Simulation summary

Q: What does r2SCAN+rVV10 give for a Re adatom on Ta(110)?
A: The shortest distance to an Ta atom at the transition state of the lowest-barrier hop is 2.39 Å, the elevation above the unadsorbed surface's outermost atom at the activated state of the easiest hop is 1.76 Å, the net atomic charge from Bader analysis at the saddle of the easiest hop is -0.94 e and the abs(μ_spin) on the adatom (Hirshfeld, easiest-hop saddle) is 0.00 μ_B.